First-principles data

| compound | functional | remark | result |
|---|---|---|---|
| Hf3Ga gate on a-ZrO2 | r²SCAN | a learned potential made the glass; this method failed a lab check: effective work function on HfO₂ | effective work function 3.69 eV |
| Sc gate on a-SiO2 | r²SCAN | a learned potential made the glass | effective work function 3.30 eV; separated-electrode WF 3.11 eV; ideal work of separation with unrelaxed surfaces 3.84 J/m^2 |
| SrV gate on a-HfO2 | r²SCAN | a learned potential made the glass; this method failed a lab check: effective work function on HfO₂ | effective work function 3.31 eV |
| MoZr on amorphous SiO2 | r²SCAN | a learned potential made the glass | effective work function 3.58 eV; separated-electrode WF 3.33 eV; ideal work of separation with unrelaxed surfaces 2.29 J/m^2 |